Calculated properties

- gas-phase reaction Zr(OH)(OMe)3 → Zr(OH)(OMe)2 + OMe: a collision-limit estimate on PBE0-D3(BJ) (remark: not checked against measurements) log10 of an upper bound on the high-pressure rate constant in s⁻¹ at 200 °C -31.0, log10 of an upper bound on the high-pressure rate constant in s⁻¹ at 300 °C -22.3, log10 of an upper bound on the high-pressure rate constant in s⁻¹ at 400 °C -16.1
- α-quartz SiO$_2$, Al$_{Si}$–B$_{Si}$ complex, in its lowest form at each charge: DD-r²SCAN (remark: not checked against measurements) trace of the relaxation volume tensor for q = -1, E$_F$ at the VBM -1.3 Å^3, relaxation volume for q = -1, E$_F$ at the CBM -22.0 Å^3
- an N vacancy near the interface of Al2O3 on GaN(0001), 6.1 Å into the GaN from interface 2, the N face, (000-1), of GaN against Al2O3, total charge +2, reaction: H in the N vacancy → the vacancy + H on a nearby anion: HISS (remark: one path at one site in one model; not checked against measurements) forward activation energy 2.65 eV
- GaAs, Cr$_{Ga}$ center, charge 0, spin 3/2, about C3v symmetry: r²SCAN on HSE06 geometries total spin population on the As atoms -0.52 electrons, total spin population on the Cr atoms 3.42 electrons, total spin population on the Ga atoms 0.10 electrons
- reactant complex of the gas-phase addition Mo((CH3)3CN)2Cl2 + N2H4 → Mo((CH3)3CNH)((CH3)3CN)(NH2NH)Cl2, singlet: PW6B95-D3(BJ)//ωB97X-D3(BJ) (remark: not checked against measurements) enthalpy at 298 K with respect to the infinitely separated reactants -73.5 kJ mol⁻¹
- near-interfacial arsenic vacancy in the HfO$_2$/GaAs(110) system, 7.1 Å into the GaAs from interface 1, the upper (110) face of GaAs against HfO2, at a site bonded to 4 Ga: HSE (remark: one site in one model; this method missed its lab check) isotropic HFCC (69Ga) of the atom with the largest spin population, charge state 0 1910.6 MHz
- diffusion of the N self-interstitial along the Σ7 (21-30) twin boundary in WC-type TaN: RPBE (remark: not checked against measurements) energy barrier to migration along [0001] 1.10 eV, energy barrier to migration along [4$\bar{5}$10] 3.44 eV, lowest activation energy for migration along the boundary minus that in the bulk -1.32 eV, migration barrier in the easiest direction minus the bulk's, plus the segregation energy -6.40 eV
- reaction Al(dmap)Cl* → Al(dmap)* + Cl* on Al-terminated NiAl(100), dmap: 1-dimethylamino-2-propoxide: RPBE//rev-vdW-DF2 forward activation barrier from the adsorbed reactant 0.06 eV
- thermal ALD of ZrSi$_2$ on Si-terminated ZrSi$_2$(021) (setting with c < a < b) by sequential exposure to ZrF$_4$ and then SiH$_3$CH$_3$, doses: 10 Pa for 2 s then 100 Pa for 10 s, with 5 s purges: a mean-field microkinetic model on r²SCAN+rVV10//rev-vdW-DF2 (worse than guessing on published processes) (remark: this model missed its lab check; saturation is unsure, as dense layers rebuild the surface; no growth of ZrSi2, with solid SiC favoured; that may be false, as this functional puts deposition too far uphill) net areal density of Si atoms added per cycle at 200 °C 0.00 atoms/nm², net areal density of Zr atoms added per cycle at 200 °C 0.00 atoms/nm²
- a-In–Ga–Zn–O with cation ratio In:Ga:Zn = 2:1:3, In atom (with a share of the trapped electrons; neighbours O at 2.23, 2.25, 2.32 and 2.40 Å; nearest metal Zn at 2.98 Å; 1.75 Å from the defect) at an O vacancy holding one H (charge -1; as H on metal; the missing O was bonded to 2 In and 2 Zn; nearest metals Zn at 1.5 Å, In at 1.7 Å, Zn at 2.1 Å, In at 2.5 Å and In at 3.5 Å): LAK ΔSCF on r²SCAN geometries (remark: not checked against measurements; a learned potential made the glass; it may ionize in a larger cell; metals trap two of the electrons, and in HSE06 such forms are almost never as stable as charge +1; without the cell's charged background, about 0.2 eV higher per unit of positive charge) ΔE$_B$(In 3d) with respect to the pristine-film In average -0.48 eV
- 4H-SiC, P$_{Si}$–V$_{Si}$ complex, on the hexagonal site of Si and the quasi-cubic site of Si, net spin 3 μB at charge 0 and 2 μB at charge -1, in a metastable form at charge 0: HISS (remark: such values missed their lab check) energy released on relaxing charge state 0 from the equilibrium geometry of charge state -1 to its own 0.41 eV, Huang–Rhys factor on the q = 0 potential energy surface, starting from the q = -1 structure 6.0, effective phonon energy at charge 0, 0/-1 configuration coordinate 61 meV, energy released on relaxing charge state -1 from the equilibrium geometry of charge state 0 to its own 0.35 eV, Huang–Rhys factor on the q = -1 potential energy surface, starting from the q = 0 structure 5.1, effective phonon energy at charge -1, 0/-1 configuration coordinate 60 meV
- polar Pca2₁ phase of HfO$_2$ with 6.25 cat.% La and compensating vacancies on 1.56% of O sites, the La filling adjacent cation planes perpendicular to b in turn, stress-free, Hf30La2O63 cell, uniform polarization reversal with the polar and spacer layers swapping roles: r²SCAN (remark: not checked against measurements; another path to the same state is lower) activation barrier for ferroelectric switching 69.4 meV per formula unit
- a-In–Ga–Zn–O with cation ratio In:Ga:Zn = 3:2:1, O atom (neighbours Ga at 1.86 Å (which has 4 O), Ga at 1.93 Å (5 O), In at 2.28 Å (6 O), In at 2.37 Å (6 O)), defect-free, quenched sample 8, 1 eV broadening, energy scale calibrated to ZnO's measured peak: r²SCAN with half a core hole (remark: such values missed their lab check; a learned potential made the glass) X-ray absorption onset E$_{onset}$ at the O K edge (0.25 Mb criterion) 532.74 eV, centroid energy of the O K-edge absorption spectrum between 528 and 548 eV 538.92 eV, oxygen K-edge absorption peak energy (1st of 3 peaks) 534.6 eV, photon energy of O K-edge absorption peak 2 of 3 536.1 eV, O K-edge XANES peak position (peak 3 of 3) 537.8 eV
- reaction of Si(OH)$_3$-OH with H$_3$PO$_4$ in water that breaks the Si-O bond, 6 further explicit waters, etchant at 1 mol/L, associative path: ωB97M-V/SMD//B3LYP-D4 (remark: this method missed its lab check) ΔG‡ at 25 °C (maximum rise in G from the reactants or any prior minimum) 66.2 kJ mol⁻¹, log10 of the reaction rate per bond in 1/s from the Eyring equation at 25 °C with 1 M etchant 1.2, log10 k$_{Eyring}$ (second order, per bond, k in L mol⁻¹ s⁻¹, dilute limit, 25 °C) 1.2
- Be-doped BAs (F-43m, 3.12% of B sites substituted, 1.1×10²¹ cm⁻³), periodic array of neutral dopants, at the undoped r2SCAN lattice: r²SCAN (remark: the same calculation in HSE06 missed its lab check) spin-orbit-induced change in the Drude effective mass of the dopant-free host with the same number of holes in rigid bands 10 %
- Os (space group P6$_3$/mmc, #194), F bound to a monovacancy, F next to 3 Os, including the vacancy's formation, F taken from HF with release of H2: r²SCAN+rVV10 on rescaled r²SCAN geometries (remark: not checked against measurements) E$_{sol}$ (no ZPE) 5.80 eV, E$_{sol}$ incl. r2SCAN ZPE 5.74 eV
- cluster of 3 Sb atoms on the bare TiC(100) surface, lowest form found, unreacted with the surface: r²SCAN+rVV10 (remark: this method missed its lab check) energy per atom to break the cluster up completely into isolated adatoms on the surface 0.53 eV, E_(N−1) + E$_1$ − E$_N$ (adsorbed clusters and isolated adatom) 0.49 eV, cohesive energy per atom of the adsorbed cluster, including its bonding to the surface, vs. free atoms (positive = bound) 3.24 eV
- Ge-doped wurtzite ZnO with Ge on 2.08% of cation sites and charge-compensating vacancies on 2.08% of cation sites, stress-free, one quasi-random Zn46GeO48 cell: HSE (remark: not checked against measurements) clamped static relative permittivity perpendicular to the c axis 8.33, ε$_∥$(0) for E ∥ c at fixed strain 9.45
- bare monoclinic HfO2(001), surface O atom (bonded to 2 Hf, and to B of the adsorbate; 0.1 Å above the adsorbate-free surface's top heavy atom; one of 2 alike) beside reacted BF3 (split into BF2 (on Hf and O) and F (on Hf)), coverage 0.95 per nm²: HSE06 ΔSCF on r²SCAN+rVV10 geometries (remark: its lab check passed, but had no case like this; the surface is metastable, as it has a lower form; other products may be lower) binding energy E$_b$ of the oxygen 1s level with respect to the vacuum level of the surface without adsorbates (calibrated to one measured line) 536.74 eV, O 1s binding energy shift relative to the substrate peak 0.70 eV
- gas-phase loss of an O atom from WOCl$_4$(thf), giving WCl$_4$(thf), thf: tetrahydrofuran: r²SCAN-D4//ωB97X-D3(BJ) (remark: not checked against measurements) bond dissociation energy D_0 6.25 eV
- Ge(111) capped by a monolayer of H, one on each topmost Ge, etch step (*Ge)3GeI + I2(g) → (*Ge)2GeI2 + *GeI (I2 breaking the Ge-Ge back bond), 1.25 nm² cell: r²SCAN+rVV10 (remark: not checked against measurements) adsorption energy of the unreacted molecule (negative = exothermic) -0.43 eV
- zircon-type HfSiO$_4$, Ce$_{Hf}$ center: G₀W₀@r²SCAN + r²SCAN relaxation energies (remark: less sure for a partly filled d or f shell; may be too deep; the host's gap may be too narrow; a doubtful quasiparticle; not converged with the cell's size; not checked against measurements) transition level ε(0/-) measured from the VBM 3.84 eV
- dissociation of adsorbed MoF$_6$ into adsorbed MoF$_5$ and F on CO-precovered Mo(321) (7.2 CO per nm²), 1.11 nm² cell: harmonic transition-state theory on rev-vdW-DF2 (remark: this method missed its lab check on clean surfaces' barriers; the layer rearranges into a higher form than its reference, and a lower one may exist; an adsorbed state may be short-lived; may be too fast, as any rise to the separated fragments isn't counted) 200 °C forward rate constant, log10(k/s⁻¹) 9.1, 300 °C forward rate constant, log10(k/s⁻¹) 9.4, 400 °C forward rate constant, log10(k/s⁻¹) 9.6
- Si, B$_{Si}$–Si$_{i}$ complex, net spin 1 μB at charge 0 and 0 μB at charge -1: r²SCAN (remark: one charge is never the lowest (negative U); such values missed their lab check) emission FWHM at 0 K for hole capture in charge state -1 0.15 eV